According to DFT (r2SCAN), Ti4Al2CO (space group Pmma) has a bulk modulus of 158 GPa.

At the DFT (r2SCAN) level, Ag6ZnSn (space group Pmm2) shows a bulk modulus of 95 GPa.

At the DFT (PBEsol) level, Sr2Ga (space group Pnma) shows a bulk modulus of 23 GPa.

At the DFT (r2SCAN) level, Zr<sub>6</sub>C<sub>2</sub>N (space group P4<sub>2</sub>/mnm) shows a bulk modulus of 168 GPa.

At the DFT (r2SCAN) level, dolomite-type BaTi(BO<sub>3</sub>)<sub>2</sub> (space group R-3) shows a bulk modulus of 106 GPa.

According to DFT (r2SCAN), NaAuGe (space group Pnma) has a bulk modulus of 60 GPa.

At the DFT (r2SCAN) level, TbAgOS (space group P4/nmm) shows a bulk modulus of 90 GPa.

According to DFT (PBEsol), Sc7Ga2Te2 (space group Imm2) has a bulk modulus of 75 GPa.

At the DFT (r2SCAN) level, Ti<sub>6</sub>ON (space group P-31c) shows a bulk modulus of 165 GPa.

At the r2SCAN+rVV10 level, Ca<sub>2</sub>ZnP<sub>2</sub> (space group Cmc2<sub>1</sub>) shows a bulk modulus of 60 GPa.

According to DFT (r2SCAN), Ta<sub>4</sub>NiGa (space group P4/mcc) has a bulk modulus of 214 GPa.

According to DFT (r2SCAN), Ti<sub>3</sub>CBi (space group Cmcm) has a bulk modulus of 120 GPa.